When substitutional vanadium on the Ta site in B-tantalum pentoxide in C2/c, monoclinic is calculated with DD-RSH-CAM, the shortest V–O bond length, q = +2 is 1.59 Å, the distance of the V atom from the lattice site, charge +2 is 0.26 Å, the shortest V–O bond length, q = 0 is 1.60 Å, the distance of the V atom from the lattice site, charge 0 is 0.05 Å, the shortest V–O bond length, q = -1 is 1.65 Å and the distance of the V atom from the lattice site, charge -1 is 0.10 Å. We ran DD-RSH-CAM on vanadium (V, which isn't a vacancy) on Zr's site in ZrO2 in P42/nmc and found that its shortest V–O bond length, q = -2 is 2.11 Å, its distance of the V atom from the lattice site, charge -2 is 0.29 Å, its shortest V–O bond length, q = -3 is 2.04 Å and its distance of the V atom from the lattice site, charge -3 is 0.28 Å.